First-principles data

| Compound | Functional | Shortest bond from adsorbate Ru to surface Si [Å] | Shortest bond from adsorbate Ru to surface Ru [Å] | Shortest bond from adsorbate F to surface Ru [Å] | Longest Ru-F bond length within the adsorbate [Å] |
|---|---|---|---|---|---|
| RuF3 on CsCl-type RuSi(110) terminated by both Ru and Si | rev-vdW-DF2 | 2.35 | 2.78 | 2.10 | 2.04 |